hybrid DFT (HSE06) gives low-density a-InGaZnO4 containing one V_O, ρ = 4.75 g cm⁻³ (average of 3 O sites with 3 nearest-neighbor In) (remark: a learned potential made the glass; not checked against measurements; the RPA puts such levels lower in energy) a (+2/0) defect level below the bottom of the conduction band of 0.42 eV.